First-principles data

According to r2SCAN, Zr4SiC2 (space group Cmcm, #63) has a R at λ = 450 nm of 44 %, a R at λ = 550 nm of 45 %, a R at λ = 633 nm of 43 % and a R at λ = 650 nm of 43 %.
At the r2SCAN level, Au7Ge (space group Fm-3m, #225) shows a R at λ = 450 nm of 53 %, a R at λ = 550 nm of 66 %, a R at λ = 633 nm of 79 % and a R at λ = 650 nm of 81 %.